First-principles data

With HSE, we obtain for ZrMoO5 in C2/c, No. 15 a calculated bandgap energy of 3.64 eV.
With r2SCAN+U, we obtain for La3MoO6 in R-3, No. 148 a shear modulus of 39 GPa and a Young's modulus of 105 GPa.